Simulation summary

Co$_{6}$WMo in P-6m2 by DFT-r2SCAN (remark: doubtful: it includes the strain energy of another functional's geometry) → ΔH$_{f}$ 0.10 eV/atom
SnWS$_{2}$Te$_{2}$ in Imm2, (100) plane strained biaxially by +1%, remaining dimensions unchanged by DFT-PBE → electronic DOS in a window of about ±0.4 eV centered on the Fermi energy 0.438 states/eV per atom
WNbO$_{4}$ in Cmmm by PW91 → electronic DOS in a window of about ±0.2 eV centered on the Fermi energy 0.517 states/eV per atom
NbTaO$_{5}$ in P2/m, +0.75% isotropic strain within the (001) plane by DFT-PBEsol → largest O–ligand distance in the first coordination shell 2.159 angstrom, out-of-plane strain normal to (001) -0.720 %
HgRuRb$_{2}$F$_{6}$ in Fm-3m by DFT-PBEsol → calculated band gap 0.00 eV
AlScGa$_{2}$O$_{6}$ in P1, +0.5% isotropic strain within the (100) plane by DFT-PBEsol → largest Al–ligand distance in the first coordination shell 2.086 angstrom, out-of-plane strain normal to (100) -0.532 %
AlAuTe$_{2}$ in P3m1, (0001) plane strained biaxially by -3.6%, remaining dimensions unchanged by r²SCAN+D3(BJ) → calculated band gap 0.00 eV
Sn$_{4}$Au$_{2}$HfCa in P4/mmm by PET-OMAD-S (machine-learned potential) → minimum optical phonon frequency ω$_{min}$ at the Γ point (imaginary modes negative) 45.92 1/cm
LaHF in F-43m, under 12 GPa pressure by DFT-r2SCAN → electronic DOS in a window of about ±0.2 eV centered on the Fermi energy 0.369 states/eV per atom, average electron speed at the Fermi level 4.906 10⁵ m/s
Au in I4/mmm by DFT-PBE → volumetric mass density 18.22 g/cm^3, average nearest-neighbor distance 2.927 angstrom, a 2.963 angstrom, c 4.090 angstrom, average distance from the Au site to its 12 nearest neighbors 2.939 angstrom; vs experiment: Au (Fm-3m): density = 19.32 g/cm³ (cast)
BiSbSTe$_{2}$, 2D form by revPBE+D3(BJ) → calculated smallest direct gap 1.062 eV
NiRu$_{6}$Mo$_{3}$ in P3m1, uniaxial [1-100] strain of +1.5%, laterally clamped by DFT-PBEsol → electronic DOS in a window of about ±0.2 eV centered on the Fermi energy 1.071 states/eV per atom, E$_{strain}$ 4.186 meV atom⁻¹, axial stress under uniaxial loading (tensile positive) 6.458 GPa